DFT results

ωB97M-V/SMD//B3LYP-D4 with no outer waters run on [Ag(NH2OH)2(H2O)]⁺ dissolved in water, T-shaped, singlet, ligand bound by 2 amine N, protonated at O on N ×2; ligand, in any protonation state: hydroxylamine finished: net atomic charge of silver from intrinsic atomic orbitals = 0.68 e, ⟨q_IAO(NH2OH)⟩ per ligand = 0.10 e, q_IAO(H2O ligand) = 0.13 e, partial charge on the most positive H atom from intrinsic atomic orbital analysis = 0.429 e
ωB97M-V/SMD//B3LYP-D4 with no outer waters run on aqueous [Ag(NH2OH)(OH)], linear, singlet, ligand bound by 1 amine N, protonated at O on N; ligand, in any protonation state: hydroxylamine finished: net atomic charge of silver from intrinsic atomic orbitals = 0.66 e, IAO charge on the NH2OH ligand = 0.15 e, IAO partial charge of the OH ligand = -0.80 e, partial charge on the most positive H atom from intrinsic atomic orbital analysis = 0.426 e